We ran r²SCAN on cubic perovskite TcSrO$_3$ and found that its E$_f$ is -2.42 eV/atom. We ran r²SCAN on hexagonal GaNiMn and found that its net magnetization is 1.33 μB/atom. We ran r2SCAN+U on rutile FeF2 [P42/mnm] and found that its largest local moment is 3.45 μ_B, its volume magnetization μ$_{0M}$ is 0.00 T and its ferromagnetic stabilization energy relative to the lowest competing magnetic order is -19 meV per magnetic atom. Experimentally, it has an ordered moment of 4 μB (for Fe, 23 K). Experimentally, FeF2 (amorphous) has a saturation moment per atom of 1.3 μB (film, approximate; saturated at high field, below 21 K, magnetization). When wurtzite lithium bromide [P6$_3$mc, no. 186] is calculated with r²SCAN, the V$_{ox}$ vs. Li is 3.49 V, the onset voltage of reduction relative to lithium is 0.00 V, the gravimetric capacity from lithium released in the initial oxidation step is 309 mAh/g and the specific capacity for the first step of reduction by lithium is 0 mAh/g. When Cr$_2$NdAsO [I4$_1$/amd, no. 141] is calculated with BEEF-vdW, the mean atomic volume is 17.1 Å³ per atom. When WCrO$_3$ [R$\bar{3}$, no. 148] is calculated with r2SCAN+U, the mean atomic volume is 10.2 Å³ per atom. We ran r²SCAN on AlSrBa$_2$O$_4$F [P4/nmm, no. 129] and found that its net magnetization is 0.00 μB/atom. We ran r²SCAN on RaFe2AsP [I4mm] and found that its epitaxial strain on iron (001) at the optimal symmetry-conserving lattice match is 1.1 %, its smallest commensurate supercell area on Fe(001) with at most 2% strain is 16 Å² and its in-plane strain for the best simple epitaxial match to the iron (001) substrate is 1.1 %. We ran r²SCAN on CoBe$_2$S$_3$ [I$\bar{4}$m2, no. 119] and found that its largest local moment is 2.19 μ_B, its volume magnetization μ$_{0M}$ is 0.00 T and its ferromagnetic stabilization energy relative to the lowest competing magnetic order is -136 meV per magnetic atom. When Tc$_2$SrO$_6$ [P4$_2$/mnm, no. 136] is calculated with r²SCAN, the E$_f$ is -1.88 eV/atom. When AlVMn$_2$ [Fm$\bar{3}$m, no. 225] is calculated with r²SCAN, the largest local moment is 3.29 μ_B, the volume magnetization μ$_{0M}$ is 0.88 T and the unsigned degree of spin polarisation at E$_F$ is 12 %. Experiment gives it an ordered moment of 1.5 μB (L21, for Mn, 298 K, neutron powder diffraction) and a saturation moment per atom of 0.485 μB (L21, 5 K). We ran r²SCAN on Mn6CrO7 [I-4m2] and found that its mean atomic volume is 12.6 Å³ per atom. When orthorhombic neodymium chromite is calculated with r²SCAN, the ρ is 7.05 g/cm^3 and the formation energy with respect to competing phases is -115 meV per atom. As measured, NdCrO3 (Pnma) has a density of 7.088 g/cm³ (perovskite, from unit-cell volume). When Co$_2$La$_2$Br [P$\bar{6}$m2, no. 187] is calculated with r²SCAN, the E$_f$ is -0.73 eV/atom. When PtIr$_2$Mn$_5$Te$_2$ [P4/nmm, no. 129] is calculated with GGA-PBE, the calculated E$_g$ is 0.00 eV. We ran r2SCAN+rVV10 on Mn$_4$La$_3$As$_3$O$_4$ [P4/mmm, no. 123] and found that its misfit strain for the best simple symmetry-preserving match to Fe(001) is 2.3 %. We ran r²SCAN on calcite-type AlBO3 [R-3c] and found that its net magnetization is 0.00 μB/atom. When Fe3AlO6 [R32] is calculated with r2SCAN+U, the epitaxial strain on cobalt (0001) at the optimal symmetry-conserving lattice match is 0.9 %. We ran r²SCAN on Mn$_2$Y$_2$O$_3$Se$_2$ [I4/mmm, no. 139] and found that its calculated E$_g$ is 1.12 eV. We ran r²SCAN on antifluorite lithium telluride (partner: Li(001)) and found that its W$_{adh}$ with Li(001) (DFT, r²SCAN) is 0.29 J/m2. We ran r²SCAN on infinite-layer CuSrO$_2$ [P4/mmm, no. 123] and found that its net magnetization is 0.00 μB/atom. We ran r2SCAN+U on RbFe2F7 [I4/mmm] and found that its net magnetization is 0.00 μB/atom. When Mn$_3$YBa$_2$O$_8$ [P4/mmm, no. 123] is calculated with r²SCAN, the mean atomic volume is 12.6 Å³ per atom. When SnNiMn [Cmcm, no. 63] is calculated with r²SCAN, the mean atomic volume is 15.3 Å³ per atom. We ran r2SCAN+U on rhombohedral FeF3 [R-3c] and found that its E$_f$ is -2.64 eV/atom. Measurements on it find a formation enthalpy of -1042 kJ/mol (trigonal). We ran HSE on Li2SrF4 [I422] and found that its calculated smallest direct band-gap energy E$_g$,dir is 9.31 eV. We ran GGA-PBE on Li2HfO3 [C2/c] and found that its calculated E$_g$ is 4.39 eV. We ran HSE on MoRbCs$_2$O$_3$F$_3$ [R3m, no. 160] and found that its calculated smallest direct band-gap energy E$_g$,dir is 5.58 eV. We ran r²SCAN on BiMn$_2$P [P6$_3$/mmc, no. 194] and found that its E$_f$ is -0.25 eV/atom. We ran r²SCAN on manganese aluminum [Pnma, no. 62] and found that its ρ is 4.87 g/cm^3, its formation energy with respect to competing phases is 44 meV per atom, its cohesive energy per atom is 3.69 eV/atom and its DOS at E$_F$ is 0.42 per eV per atom. Measurements on MnAl (τ (L1_0), P4/mmm) find a density of 5.2 g/cm³. When Zn2NiCo2Se5 [C2221] is calculated with r²SCAN, the E$_f$ is -0.49 eV/atom. When Sc$_2$N [R$\bar{3}$m, no. 166] is calculated with r²SCAN, the mean atomic volume is 15.9 Å³ per atom.